r²SCAN+D3(BJ) run on TlGaSSe in R3m finished: electron effective mass m* = 0.10 mₑ
HSE06+D3(BJ) run on HfSnSe4 in P2/m finished: V/N = 24.4 Å3/atom
r²SCAN+rVV10 run on Ti2ZnIn in P4/mmm finished: mean density of states in a window of roughly ±0.2 eV centred on EF = 0.914 states/eV per atom, ⟨vF⟩ = 3.302 10⁵ m/s
r²SCAN-L run on Hf4Ir4BiSb3 in P-43m finished: V/N = 21.3 Å3/atom